Crystal  Symmetry  Case  Theory  Abbe number V_d
In2Si2O7  C2/m  gap: HSE06, wavelength: 589, thickness: 500  an independent-particle absorption spectrum (r2SCAN, shifted to HSE06's gap)  54.0